DFT (r2SCAN) predicts that FeCrSc [C2/m] has a NN Cr–Cr separation of 2.48 angstrom, a minimum chromium–iron bond distance d_min of 2.52 angstrom and a minimum scandium–iron bond distance d_min of 2.89 angstrom. DFT (r2SCAN) predicts that SnCoMnTi [F-43m] has a minimum manganese–tin bond distance d_min of 2.70 angstrom, a minimum titanium–cobalt bond distance d_min of 2.70 angstrom and a minimum titanium–manganese bond distance d_min of 2.70 angstrom. DFT (r2SCAN) gives WCo2Ir [Cmcm] a minimum tungsten–cobalt bond distance d_min of 2.53 angstrom and a minimum cobalt–iridium bond distance d_min of 2.55 angstrom. DFT (r2SCAN) gives In5CoTi [P4/mmm] a minimum cobalt–indium bond distance d_min of 2.68 angstrom, a NN In–In separation of 2.93 angstrom and a minimum titanium–indium bond distance d_min of 3.06 angstrom. DFT (r2SCAN) gives Eu2BN2I [R-3m] a minimum boron–nitrogen bond distance d_min of 1.34 angstrom, a minimum europium–nitrogen bond distance d_min of 2.49 angstrom and a minimum europium–iodine bond distance d_min of 3.42 angstrom. DFT (r2SCAN) predicts that PaCeNa2S4 [P2/m] has a minimum protactinium–sulfur bond distance d_min of 2.80 angstrom, a minimum cerium–sulfur bond distance d_min of 2.87 angstrom and a minimum sodium–sulfur bond distance d_min of 2.91 angstrom. DFT (r2SCAN) predicts that Ni6BAs2 [P-62m] has a minimum nickel–boron bond distance d_min of 2.13 angstrom and a minimum nickel–arsenic bond distance d_min of 2.32 angstrom. DFT (r2SCAN) gives Hf2Cr4Si5 [Ibam] a NN Si–Si separation of 2.34 angstrom, a minimum chromium–silicon bond distance d_min of 2.39 angstrom and a minimum hafnium–silicon bond distance d_min of 2.63 angstrom. DFT (r2SCAN) gives Sn2BaO3 [C2/c] a minimum tin–oxygen bond distance d_min of 2.05 angstrom and a minimum barium–oxygen bond distance d_min of 2.64 angstrom. DFT (r2SCAN) gives MnMg5Se6 [C2/m] a minimum magnesium–selenium bond distance d_min of 2.73 angstrom and a minimum manganese–selenium bond distance d_min of 2.73 angstrom. DFT (r2SCAN) predicts that Ga4ZnRh3Sr2 [P-4m2] has a minimum rhodium–gallium bond distance d_min of 2.51 angstrom, a minimum zinc–gallium bond distance d_min of 2.54 angstrom and a minimum strontium–gallium bond distance d_min of 3.30 angstrom. r²SCAN+rVV10 gives C12H11NO7 [P-1] a minimum carbon–hydrogen bond distance d_min of 1.08 angstrom, a minimum carbon–oxygen bond distance d_min of 1.21 angstrom, a minimum oxygen–nitrogen bond distance d_min of 1.23 angstrom and a NN C–C separation of 1.38 angstrom. DFT (r2SCAN) predicts that AlHfSc [I4mm] has a minimum hafnium–aluminum bond distance d_min of 2.95 angstrom and a minimum scandium–aluminum bond distance d_min of 3.01 angstrom. r²SCAN+rVV10 gives Ba2TeSe4 [P21/m] a minimum tellurium–selenium bond distance d_min of 2.51 angstrom and a minimum barium–selenium bond distance d_min of 3.24 angstrom. DFT (r2SCAN) gives BaIn2Sn4 [Cmmm] a NN In–In separation of 2.88 angstrom, a minimum indium–tin bond distance d_min of 3.03 angstrom, a NN Sn–Sn separation of 3.03 angstrom and a minimum barium–tin bond distance d_min of 3.63 angstrom. DFT (r2SCAN) gives Pt2Co3V3 [Pmmm] a minimum vanadium–cobalt bond distance d_min of 2.58 angstrom and a minimum cobalt–platinum bond distance d_min of 2.59 angstrom.